DFT results

| Formula | Case | Method | Remark | Result |
|---|---|---|---|---|
| wurtzite GaN with Fe on 4.17% of the cation sites | stress-free, one quasi-random Ga46Fe2N48 cell | r²SCAN+rVV10 | not checked against measurements | squared thickness-mode coupling factor k_t² 1.6 % |
| chlorine-covered germanium (110) surface | neutral N atom on Ge's site, 1.36 nm² supercell | rev-vdW-DF2//r²SCAN+rVV10 | r2SCAN+rVV10 missed its lab check; includes a rearrangement of the surface; includes the strain of a crowded layer; other bonds change too; the dopant has lost some of that site's bonds | segregation energy from the sixth atomic layer to the top atomic layer, negative if favourable -0.72 eV |
| low-density amorphous InGaZnO₄ (5.24 g/cm³) | O atom (bonded to 1 In, 1 Ga and 1 Zn; 3.22 Å from the defect) at an O vacancy with one H 2.6 Å away (charge -1; as H on metal; the missing O was bonded to 2 In and 2 Zn; the metals nearest to the vacant site are In at 1.6 Å, In at 2.0 Å, Zn at 2.2 Å, Zn at 2.3 Å and Ga at 3.4 Å) | LAK on r²SCAN geometries | such values missed their lab check; a learned potential made the glass; metals trap two of the electrons, and in HSE06 such forms are almost never as stable as charge +1 | ¹⁷O quadrupole coupling C_Q (eQV_zz/h) 4.54 MHz |
| bare TiO₂ anatase (101) surface | C atom (bonded to 2 H and 2 C) of intact adsorbed EtCOOH, adsorbed at an areal density of 0.86/nm² | HSE06 ΔSCF on r²SCAN+rVV10 geometries | - | C 1s core ionization energy (relative to the vacuum level of the surface with no adsorbate, calibrated using one experimental peak) 291.22 eV |